DFT results

Calculations on PbCdSTe (R3m) (-1.5% biaxial strain in the (0001) plane) with hybrid DFT (HSE06) yield a calculated smallest direct gap of 1.127 eV, a strain energy per atom of 3.354 meV atom⁻¹ and a ⟨σ∥⟩ (tension positive) of -1.389 GPa.

Calculations on Si5Ge4Sn (Imm2) (+1.2% uniaxial strain along [001]) with GFN1-xTB (tight binding) yield a calculated smallest direct gap of 0.167 eV.

With hybrid DFT (HSE06), we obtain for Ca2Si3O8 (C2/m) (biaxially strained by -1% in the (001) plane) a calculated smallest direct gap of 6.737 eV, a median energy of optical excitations of 15.01 eV, a strain energy per atom of 1.814 meV atom⁻¹ and a ⟨σ∥⟩ (tension positive) of -2.594 GPa.

With hybrid DFT (HSE06), we obtain for Ga3VO7 (R3m) a calculated smallest direct gap of 5.132 eV and a harmonic average of the effective mass of holes over crystal directions of 1.885 m0.

With HSE06+D3(BJ), we obtain for CuC2N3 (copper(I) dicyanamide) (Cmcm) a calculated smallest direct gap of 3.655 eV.

With HSE06+D3, we obtain for Ge20H46N2O2Zn2 (P-1) a calculated smallest direct gap of 3.884 eV.

Calculations on Pb3Ge5Se2Te6 (Cm) (ε = +1% along [100], all other strain components zero) with DFT (r2SCAN) yield a calculated smallest direct gap of 0.651 eV.

Calculations on Ga5P2As2Sb (R3m) with HSEsol yield a calculated smallest direct gap of 0.488 eV.

Calculations on KCaClBr2 (Cmcm) with PBE0 yield a calculated smallest direct gap of 6.735 eV.

With HSE06+D3, we obtain for C14H12N2O4 (P-1) (biaxially strained by -0.8% in the (001) plane) a calculated smallest direct gap of 4.196 eV, a strain energy per atom of 0.112 meV atom⁻¹ and a ⟨σ∥⟩ (tension positive) of -0.097 GPa.

Calculations on SbS2 (C2/m) with r²SCAN0 yield a calculated smallest direct gap of 3.014 eV.

Calculations on Pb4H8N2S2 (C2/c) (in the Sn4H8N2S2 lattice) with PBE0 yield a calculated smallest direct gap of 3.067 eV.

Calculations on Ba4PbBr10 (I4/m) with DFT (r2SCAN) yield a calculated smallest direct gap of 4.203 eV.

With DFT (r2SCAN), we obtain for Rb2KCu3Bi2 (R-3m) a calculated smallest direct gap of 1.471 eV.

With hybrid DFT (HSE06), we obtain for SrTa2O6 (strontium metatantalate) (P4/mmm) (biaxially strained by -1% in the (001) plane) a calculated smallest direct gap of 4.164 eV, a median energy of optical excitations of 9.678 eV, a strain energy per atom of 4.338 meV atom⁻¹ and a ⟨σ∥⟩ (tension positive) of -4.885 GPa. In experiments on unstrained SrTa2O6 (orthorhombic, Pnma), the band gap is 4.4 eV.

With hybrid DFT (HSE06), we obtain for AgScSe2 (P3m1) a calculated smallest direct gap of 2.574 eV and a harmonic average of the effective mass of holes over crystal directions of 0.339 m0.

Calculations on Sn4GeTe5 (I4/mmm) (+1.5% uniaxial deformation along [001]) with hybrid DFT (HSE06) yield a calculated smallest direct gap of 0.311 eV.

With hybrid DFT (HSE06), we obtain for La2Nb2O7 (C2/m) (in the La2Ti2O7 lattice) (remark: doubtful: a missing or small moment may come from starting with too little spin, or none) a calculated smallest direct gap of 0.706 eV.

With hybrid DFT (HSE06), we obtain for Zn4HfGeO8 (C2/m) a calculated smallest direct gap of 3.626 eV and a median energy of optical excitations of 11.44 eV.

With AM05, we obtain for Mg2Hg3ZnS6 (P3m1) a calculated smallest direct gap of 0.733 eV.

Calculations on GeF4 (germanium tetrafluoride) (I-43m) with MGGAC yield a calculated smallest direct gap of 7.406 eV.

Calculations on SrCu2O2 (I41/amd) (biaxially strained by -1% in the (100) plane) with PBEsol+U+D3(BJ) yield a calculated smallest direct gap of 2.063 eV. As measured, unstrained SrCu2O2 (I41/amd) has a band gap of 3.3 eV (298 K).

Calculations on orthorhombic cesium lead bromide (Pnma) with SOGGA11-X yield a calculated smallest direct gap of 5.407 eV and a median energy of optical excitations of 9.045 eV.

With evGW0@r²SCAN, we obtain for Be4Zn2Se5Te (P3m1) a calculated smallest direct gap of 3.446 eV.

Calculations on Pb3MgSe4 (R-3m) with DFT (r2SCAN) yield a calculated smallest direct gap of 0.839 eV.

Calculations on PbBiSbB2O7 (R3) with hybrid DFT (HSE06) yield a calculated smallest direct gap of 3.826 eV and a harmonic average of the effective mass of holes over crystal directions of 0.617 m0.

Calculations on NaKIn2O2 (Cm) with B1WC yield a calculated smallest direct gap of 1.367 eV.

Calculations on 4H-germanium carbide (-4.5% uniaxial deformation along [0001]) with hybrid DFT (HSE06) yield a calculated smallest direct gap of 3.528 eV and a harmonic average of the effective mass of holes over crystal directions of 0.383 m0.

Calculations on Ca4Cd2As2BiSb (Cm) with PBE0 yield a calculated smallest direct gap of 1.614 eV.

With DFT (r2SCAN), we obtain for Ac2HfN2O2 (I4/mmm) a calculated smallest direct gap of 1.437 eV.

Calculations on C6H6N2O2Te (P-1) (+2% biaxial strain in the (001) plane) with HSE06+D3(BJ) yield a calculated smallest direct gap of 3.092 eV and a harmonic average of the effective mass of holes over crystal directions of 2.182 m0.

Calculations on NaBeAs (P63/mmc) (+2% biaxial strain in the (10-10) plane) with hybrid DFT (HSE06) yield a calculated smallest direct gap of 1.949 eV.